At the DFT (PBE) level, rhombohedral Ba3Mn2S8 in R-3m (remark: not the ground state) shows a largest spin moment on one atom of 1.881 μB.